First-principles data

Compound; Space group; Case; Functional; Mean nearest-neighbour (NN) spacing [Å]; Separation of the film's two opposite outermost atomic planes [Å]; Minimum nearest-neighbour distance [Å]
trigonal ordered Ga0.5Al0.5Sb; P3m1; (11-20)-oriented surface, 8.8 Å film; DFT-PBE; 2.668; 7.128; 2.649